Al-vacancy defect near the interface of pseudomorphically strained Al₀.₅Ga₀.₅N on GaN(0001), 4.1 Å deep on the Al₀.₅Ga₀.₅N side of interface 1 with Ga-polar (0001) GaN, 4 N neighbours by HSE06 (remark: one site in one model; the defect moves or rebonds away from this site; not converged with the cell's size; this method missed its lab check) → vertical transition level relative to the valence band maximum of GaN, q = +4 → +3 0.79 eV, E_relax after vertical transition (+4 → +3) 0.73 eV, total mass-weighted displacement, +4/+3 1.9 amu^½ Å